First-principles data

Compound  Symmetry  Case  Functional  Distance from the Ta atom to its nearest neighbour, P (charge +2) [Å]  Displacement of the Ta atom from the lattice site (charge +2) [Å]  Distance from the Ta atom to its nearest neighbour, P (charge +1) [Å]  Displacement of the Ta atom from the lattice site (charge +1) [Å]  Distance from the Ta atom to its nearest neighbour, P (charge 0) [Å]  Displacement of the Ta atom from the lattice site (charge 0) [Å]
ordered Ga0.75Al0.25P  No. 215  Ta-on-Ga substitution, an ordered alloy  r²SCAN  2.41  0.02  2.43  0.02  2.45  0.01
ordered Ga0.25Al0.75P  No. 215  Ta-on-Ga substitution, an ordered alloy  DD-RSH-CAM  2.40  0.02  2.42  0.01  2.45  0.01